Calculated properties

* Nb6VAl (Pm-3): DFT (r2SCAN) cell length a 5.170 Å
* Sr2AgCu3P4 (C222): DFT (r2SCAN) cell length a 5.958 Å, b 5.984 Å, c-axis length 9.894 Å
* clausthalite (lead(II) selenide), Lu atom occupying a Pb lattice site, 6.25% Lu substitution: DFT (r2SCAN) cell length a 6.158 Å, average of the 6 shortest interatomic distances from the doping site 2.881 Å, ΔV/V (per-atom volumes) -0.959 %
* Pd5BiSe (P4/mmm), Pb atom occupying a Bi lattice site, sublattice concentration 1/4: DFT (r2SCAN) cell length a 4.169 Å, c-axis length 7.025 Å, average of the 12 shortest interatomic distances from the doping site 2.908 Å, ΔV/V (per-atom volumes) -0.388 %
* BaScCuSe3 (Cmcm), I atom occupying a Se lattice site (4-fold site), sublattice concentration 1/18: DFT (r2SCAN) cell length a 4.069 Å, b 14.06 Å, c-axis length 10.35 Å, average of the 4 shortest interatomic distances from the doping site 2.873 Å, ΔV/V (per-atom volumes) 2.102 %
* Ca5PdAu4, (110) slab, thickness: approx. 8 Å: DFT (PBEsol) cell length a 5.013 Å, b 17.76 Å, mean distance to the closest neighbouring atom 2.986 Å, geometric thickness (center to center of the outermost atoms) 5.045 Å
* wolframite-type indium orthovanadate (P2/c), Bi atom occupying an In lattice site, sublattice concentration 1/4: hybrid DFT (HSE06) cell length a 4.796 Å, b 5.658 Å, c-axis length 4.992 Å, average of the 6 shortest interatomic distances from the doping site 2.363 Å, ΔV/V (per-atom volumes) 3.364 %
* Ta4Nb5 (P-3m1), Hf substituting for Ta (next to 8 Nb), 1 in 16: DFT (r2SCAN) cell length a 4.689 Å, c-axis length 8.560 Å, average of the 8 shortest interatomic distances from the doping site 2.915 Å, ΔV/V (per-atom volumes) 0.531 %
* CoSe (cobalt monoselenide) (P-3m1), Te atom occupying a Se lattice site, sublattice concentration 1/18: r2SCAN+rVV10 cell length a 3.695 Å, c-axis length 6.179 Å, average of the 4 shortest interatomic distances from the doping site 2.444 Å, ΔV/V (per-atom volumes) 1.304 %
* Ti5Mo3Al4N4 (P3m1), Cd atom occupying an Al lattice site (site 1 of 4), 8.33% Cd substitution: DFT (r2SCAN) cell length a 2.982 Å, c-axis length 27.22 Å, average of the 12 shortest interatomic distances from the doping site 2.936 Å, ΔV/V (per-atom volumes) 1.008 %
* MnFe2Ge3 (Cmmm), In atom occupying a Ge lattice site (site 2 of 2), sublattice concentration 1/18: DFT (r2SCAN) cell length a 4.988 Å, b 8.700 Å, c-axis length 4.157 Å, average of the 6 shortest interatomic distances from the doping site 2.622 Å, ΔV/V (per-atom volumes) 1.437 %
* SrAu2Ga (P63/mmc), Cd substituting for Au, 1 in 16: DFT (r2SCAN) cell length a 4.532 Å, c-axis length 10.65 Å, average of the 10 shortest interatomic distances from the doping site 3.078 Å, ΔV/V (per-atom volumes) 0.518 %
* La5Ni5Cu2 (C2/m), Ca atom occupying a La lattice site (11-fold site), sublattice concentration 1/15: DFT (r2SCAN) cell length a 14.45 Å, b 3.887 Å, c-axis length 11.24 Å, average of the 11 shortest interatomic distances from the doping site 3.067 Å, ΔV/V (per-atom volumes) -0.531 %
* CaLaPd5P2 (P4/mmm), Sr atom occupying a La lattice site, sublattice concentration 1/4: DFT (r2SCAN) cell length a 4.225 Å, c-axis length 8.720 Å, average of the 16 shortest interatomic distances from the doping site 3.178 Å, ΔV/V (per-atom volumes) -0.201 %
* Zn4P6N12O (I-43m), As atom occupying a P lattice site, sublattice concentration 1/12: DFT (r2SCAN) cell length a 8.055 Å, average of the 4 shortest interatomic distances from the doping site 1.758 Å, ΔV/V (per-atom volumes) 1.191 %
* BaCoO3 (barium cobaltate) (Cmcm): DFT (r2SCAN) cell length a 5.883 Å, b 9.795 Å, c-axis length 5.228 Å, density 5.386 g/cm^3, mean distance to the closest neighbouring atom 2.006 Å, minimum interatomic distance 1.792 Å; vs lab value: BaCoO3 (BaNiO3 type, P63/mmc): density 6.1 g/cm³
* RbICl (P-1), Cs atom occupying a Rb lattice site, sublattice concentration 1/10: hybrid DFT (HSE06) cell length a 4.723 Å, b 4.725 Å, c-axis length 11.94 Å, average of the 5 shortest interatomic distances from the doping site 3.481 Å, ΔV/V (per-atom volumes) 1.171 %
* PdNiP, (100) slab, thickness ≈ 14 Å, indices referred to the ordered cell: DFT (PBEsol) cell length a 3.574 Å, b 5.878 Å, mean distance to the closest neighbouring atom 2.250 Å, geometric thickness (center to center of the outermost atoms) 12.84 Å
* NaCl-type thulium monosulphide: DFT (PBEsol) cell length a 5.457 Å, density 8.216 g/cm^3, mean distance to the closest neighbouring atom 2.728 Å, minimum interatomic distance 2.728 Å; vs lab value: a = 5.412 Å (NaCl type, 298 K)
* SnGe5Si8 (R3m): DFT (r2SCAN) cell length a 3.953 Å, c-axis length 68.08 Å
* Ca3Lu4O9 (R3), S atom occupying an O lattice site (site 3 of 3), 11.1% S substitution: hybrid DFT (HSE06) cell length a 5.885 Å, c-axis length 25.12 Å, average of the 3 shortest interatomic distances from the doping site 2.642 Å, ΔV/V (per-atom volumes) 6.502 %
* RuAsSe (P2_1/c): DFT (r2SCAN) cell length a 6.104 Å, b 6.088 Å, c-axis length 6.172 Å
* CuSiO3 (copper(II) metasilicate) (Pmma), Nb atom occupying a Si lattice site, 12.5% Nb substitution: r2SCAN+rVV10 (remark: not the ground state) cell length a 8.272 Å, b 2.885 Å, c-axis length 4.765 Å, average of the 4 shortest interatomic distances from the doping site 1.861 Å, ΔV/V (per-atom volumes) 1.497 %
* MgC2 (magnesium dicarbide) (P4_2/mnm), Au atom occupying a Mg lattice site, 25% Au substitution: DFT (r2SCAN) cell length a 3.820 Å, c-axis length 5.476 Å, average of the 2 shortest interatomic distances from the doping site 2.054 Å, ΔV/V (per-atom volumes) 4.519 %